a-InGaZnO4 (cooling rate 270 K/ps), O atom (bonded to 1 In, 1 Ga and 2 Zn; to 1 In, 1 Ga and 1 Zn without the defect; 2.52 Å from the defect) at an O vacancy with one H 3.0 Å away (charge -1; as H on metal; the missing O was bonded to 1 In, 1 Ga and 1 Zn; the metals nearest to the vacant site are Zn at 1.6 Å, In at 2.0 Å, Ga at 2.5 Å, Zn at 3.1 Å and Zn at 3.5 Å) by LAK on r²SCAN geometries (remark: such values missed their lab check; a learned potential made the glass; it may ionize in a larger cell; metals trap two of the electrons, and in HSE06 such forms are almost never as stable as charge +1; includes a lasting rearrangement of the glass) -> NQCC C_Q for ¹⁷O -2.00 MHz
amorphous ternary oxide containing indium and gallium in a mole ratio of 2 to 1, O atom (bonded to 3 In and 1 Ga at 1.85 to 2.36 Å) (the higher in coupling of 2 such), quenched, defect-free, sample ID 3 by DFT-r2SCAN (remark: such values missed their lab check; a learned potential made the glass; the sign means little, as η is near 1) -> NQCC C_Q for ¹⁷O 1.66 MHz, EFG tensor asymmetry 0.90
amorphous In-Ga-Zn oxide (In:Ga:Zn = 1:4:1), O atom (bonded to 3 Ga at 1.86 to 1.92 Å), defect-free, quenched sample 3 by DFT-r2SCAN (remark: such values missed their lab check; a learned potential made the glass) -> NQCC C_Q for ¹⁷O 5.92 MHz, EFG tensor asymmetry 0.48
amorphous indium gallium zinc oxide with an atomic ratio of In:Ga:Zn = 2:1:1, O atom (bonded to 2 In, 1 Ga and 1 Zn; 2.77 Å from the defect) at an O vacancy with one H 2.1 Å away (charge -1; as H on metal; the missing O was bonded to 2 Ga and 1 Zn; the metals nearest to the vacant site are Ga at 1.6 Å, Zn at 1.9 Å, Ga at 1.9 Å, Ga at 2.7 Å and Zn at 3.4 Å) by LAK on r²SCAN geometries (remark: such values missed their lab check; a learned potential made the glass; it may ionize in a larger cell; metals trap two of the electrons, and in HSE06 such forms are almost never as stable as charge +1) -> NQCC C_Q for ¹⁷O 3.12 MHz
amorphous In-Ga-Zn oxide (In:Ga:Zn = 2:1:3), O atom (bonded to 2 In and 2 Zn; 3.22 Å from the defect) at an O vacancy holding one H (charge -1; as H on metal; the missing O was bonded to 1 Ga and 3 Zn; nearest metals Ga at 1.8 Å, Zn at 1.9 Å, Zn at 2.5 Å, Zn at 2.9 Å and Zn at 3.3 Å) by HSE06 on r²SCAN geometries (remark: such values missed their lab check; a learned potential made the glass; it may ionize in a larger cell; metals trap two of the electrons, and in HSE06 such forms are almost never as stable as charge +1) -> NQCC C_Q for ¹⁷O 2.94 MHz
amorphous indium gallium zinc oxide with an atomic ratio of In:Ga:Zn = 1:3:6, O atom (bonded to 1 In, 1 Ga and 1 Zn; 3.90 Å from the defect) at interstitial H (charge -1; as a hydroxyl; nearest metals Ga at 2.3 Å, Zn at 2.3 Å, Zn at 2.6 Å, Zn at 2.7 Å and Zn at 2.8 Å) by LAK on r²SCAN geometries (remark: such values missed their lab check; a learned potential made the glass; metals trap two of the electrons, and in HSE06 such forms are almost never as stable as charge +1) -> NQCC C_Q for ¹⁷O 5.64 MHz
amorphous indium gallium zinc oxide with an atomic ratio of In:Ga:Zn = 2:3:1, O atom (bonded to 1 In and 3 Ga at 1.88 to 2.30 Å), quenched, defect-free, sample ID 5 by HSE06 on r²SCAN geometries (remark: such values missed their lab check; a learned potential made the glass) -> NQCC C_Q for ¹⁷O -2.20 MHz
amorphous indium gallium zinc oxide with an atomic ratio of In:Ga:Zn = 4:1:1, O atom (bonded to 3 In; 3.76 Å from the defect) at an O vacancy holding one H (charge -1; as H on metal; the missing O was bonded to 2 In, 1 Ga and 1 Zn; nearest metals Zn at 2.0 Å, In at 2.2 Å, In at 2.3 Å, Ga at 2.5 Å and Ga at 3.3 Å) by LAK on r²SCAN geometries (remark: such values missed their lab check; a learned potential made the glass; it may ionize in a larger cell; metals trap two of the electrons, and in HSE06 such forms are almost never as stable as charge +1) -> NQCC C_Q for ¹⁷O 4.68 MHz